Simulation summary

| compound | space group | system | theory | remark | result |
|---|---|---|---|---|---|
| CsCl-type CoSi | Pm-3m | - | DFT (LDA) | doubtful: it includes the strain energy of another functional's geometry | energy relative to the P213 phase 216.2 meV per atom |
| TiTaO₄ | Pmn2₁ | +2% biaxial strain in the (100) plane, other dimensions held | LAK | - | calculated band gap Eg 0.00 eV |
| HfSiN₂O | Cc | - | HSE06@PBE | - | calculated band gap Eg 5.00 eV |
| Bi₂Se₃ | - | 2D sheet | HSE06@PBE | - | ionization potential 6.34 eV |
| ordered W₀.₅Mo₀.₅S₀.₅Te₁.₅ | P3̄m1 | - | SevenNet-l3i5 (machine-learned potential) | doubtful: it includes the strain energy of another functional's geometry | E_f -0.27 eV/atom |
| Cs₂PdC₂ | P3̄m1 | - | DFT-PBE | - | calculated minimum direct band gap 1.744 eV |
| orthorhombic Cu₂GeSe₃ | - | +1% biaxial strain in the (001) plane | WC | - | density of electronic states g(E) within roughly 0.2 eV on either side of the Fermi level 0.163 states/eV per atom |
| TaVSi₂ | R3̄m | - | DFT-PBEsol | - | E_f -0.06 eV/atom |
| Pd3TeSe5 | P3m1 | - | optB88-vdW | - | density of electronic states g(E) within roughly 0.2 eV on either side of the Fermi level 0.437 states/eV per atom |
| TiSi2O6 | C222 | at 3 GPa | DFT-PBEsol | - | volume 15.3 Å³/atom |
| ordered Sc₀.₇₅In₀.₂₅N | Cmmm | -2.4% biaxial strain in the (001) plane | DFT-PBE | - | volume 11.5 Å³/atom |
| Sc4IrPtGa2 | R-3m | +1.6% biaxial strain in the (0001) plane | DFT-PBE | - | density of electronic states g(E) within roughly 0.2 eV on either side of the Fermi level 0.491 states/eV per atom |